DFT results

Crystal & Space group & System & Method & Result & experiment \\
\hline
CaThF6 & P-6m2 & - & r²SCAN & calculated density 6.20 g cm⁻³; E$_{compound}$ − E$_{competing}$ phases 76 meV per atom; crystal binding energy relative to isolated atoms 5.95 eV per atom & - \\
hexagonal vanadium sulfide (VS) & P6$_3$/mmc & - & r²SCAN & calculated density 4.40 g cm⁻³; E$_{compound}$ − E$_{competing}$ phases -101 meV per atom; crystal binding energy relative to isolated atoms 5.13 eV per atom & density 4.89 g/cm³ (hexagonal, theoretical density) \\
tetragonal strontium vanadium rhenium oxide (Sr$_3$V$_2$Re$_2$O$_{12}$) & P4/mmm & - & r²SCAN+U & calculated density 6.73 g cm⁻³; E$_{compound}$ − E$_{competing}$ phases 33 meV per atom; DOS at the Fermi level 0.24 per eV per atom & - \\
monoclinic zinc tungsten oxide (ZnW$_2$O$_6$) & P2$_1$/c & treated as non-magnetic & r²SCAN & calculated density 8.81 g cm⁻³; crystal binding energy relative to isolated atoms 5.84 eV per atom; DOS at the Fermi level 0.29 per eV per atom & - \\
BaAgP & P-6m2 & - & r²SCAN & calculated density 5.83 g cm⁻³; crystal binding energy relative to isolated atoms 3.63 eV per atom & - \\
rhombohedral S$_2$O$_3$F$_4$ & R3 & - & r²SCAN+D4 & calculated density 2.30 g cm⁻³; E$_{compound}$ − E$_{competing}$ phases 106 meV per atom & - \\
orthorhombic sodium ruthenium oxide (NaRuO$_3$) & Pnma & - & r²SCAN+rVV10 & calculated density 5.43 g cm⁻³; E$_{compound}$ − E$_{competing}$ phases 7 meV per atom; crystal binding energy relative to isolated atoms 4.69 eV per atom & - \\
rhombohedral Rb$_2$Ni$_2$(SeO$_3$)$_3$ & R3m & - & r²SCAN+U & calculated density 4.65 g cm⁻³; E$_{compound}$ − E$_{competing}$ phases -6 meV per atom & - \\
tetragonal silver barium fluoride (AgBaF$_4$) & I4/mcm & - & GGA-PBE & calculated density 4.82 g cm⁻³; E$_{compound}$ − E$_{competing}$ phases -12 meV per atom; crystal binding energy relative to isolated atoms 4.04 eV per atom & - \\
kieserite-type FeSO$_4$·H$_2$O & - & - & r²SCAN & calculated density 3.10 g cm⁻³; E$_{compound}$ − E$_{competing}$ phases 4 meV per atom; crystal binding energy relative to isolated atoms 4.30 eV per atom & density 2.97 g/cm³ (szomolnokite, 298 K) \\
tetragonal calcium nickel germanide (CaNi$_2$Ge$_2$) & I4/mmm & - & r²SCAN+rVV10 & calculated density 6.22 g cm⁻³; E$_{compound}$ − E$_{competing}$ phases -43 meV per atom; crystal binding energy relative to isolated atoms 4.60 eV per atom; DOS at the Fermi level 0.58 per eV per atom & - \\
RbGeBr3 & R3m & - & r²SCAN+rVV10 & calculated density 3.92 g cm⁻³; E$_{compound}$ − E$_{competing}$ phases 19 meV per atom; crystal binding energy relative to isolated atoms 3.02 eV per atom & - \\
monoclinic lead uranium oxide (Pb$_3$UO$_6$) & P2$_1$/c & - & r²SCAN+rVV10 & calculated density 9.66 g cm⁻³; E$_{compound}$ − E$_{competing}$ phases 49 meV per atom; crystal binding energy relative to isolated atoms 5.33 eV per atom & - \\
cubic yttrium rhodium boride (Y$_2$Rh$_6$B) & Fm$\bar{3}$m & - & GGA-PBE & calculated density 9.65 g cm⁻³; E$_{compound}$ − E$_{competing}$ phases -25 meV per atom; crystal binding energy relative to isolated atoms 6.15 eV per atom; DOS at the Fermi level 0.70 per eV per atom & - \\
tetragonal scandium nickel iridium boride (Sc$_2$NiIr$_5$B$_2$) & P4/mbm & - & r²SCAN & calculated density 14.26 g cm⁻³; crystal binding energy relative to isolated atoms 6.70 eV per atom; DOS at the Fermi level 0.74 per eV per atom & - \\
AuCu3-type YIn$_3$ & - & treated as non-magnetic & r²SCAN & calculated density 7.33 g cm⁻³; crystal binding energy relative to isolated atoms 3.36 eV per atom; DOS at the Fermi level 0.49 per eV per atom & - \\
hexagonal LiPt$_2$ intermetallic & P6$_3$/mmc & - & r²SCAN & calculated density 13.18 g cm⁻³; crystal binding energy relative to isolated atoms 4.72 eV per atom; DOS at the Fermi level 0.71 per eV per atom & - \\
orthorhombic manganese oxide (MnO) & Cmc2$_1$ & - & r²SCAN+U & calculated density 4.46 g cm⁻³; E$_{compound}$ − E$_{competing}$ phases -59 meV per atom & MnO (Fm-3m): density 5.37 g/cm³ (296 K) \\
monoclinic strontium beryllium fluoride (SrBe$_2$F$_6$) & C2 & - & r²SCAN & calculated density 3.20 g cm⁻³; E$_{compound}$ − E$_{competing}$ phases 62 meV per atom; crystal binding energy relative to isolated atoms 5.35 eV per atom & - \\
rhombohedral lithium yttrium oxide (LiYO$_2$) & R$\bar{3}$m & - & r²SCAN & calculated density 4.35 g cm⁻³; E$_{compound}$ − E$_{competing}$ phases 106 meV per atom; crystal binding energy relative to isolated atoms 5.91 eV per atom & LiYO2 (phase not stated): density 4.12 g/cm³ \\
Mn3HF5 & Pmn21 & - & r²SCAN & calculated density 3.86 g cm⁻³; E$_{compound}$ − E$_{competing}$ phases 29 meV per atom; crystal binding energy relative to isolated atoms 4.21 eV per atom & - \\
triclinic AsHBrCl$_7$ & P$\bar{1}$ & - & r²SCAN+rVV10 & calculated density 2.42 g cm⁻³; crystal binding energy relative to isolated atoms 2.11 eV per atom & - \\
triclinic iron niobium fluoride (FeNbF$_6$) & P$\bar{1}$ & - & r²SCAN+U & calculated density 3.83 g cm⁻³; E$_{compound}$ − E$_{competing}$ phases 2 meV per atom & - \\
Ni2TeO6 & P-31m & - & r²SCAN & calculated density 6.51 g cm⁻³; E$_{compound}$ − E$_{competing}$ phases 92 meV per atom; crystal binding energy relative to isolated atoms 4.14 eV per atom; DOS at the Fermi level 0.27 per eV per atom & - \\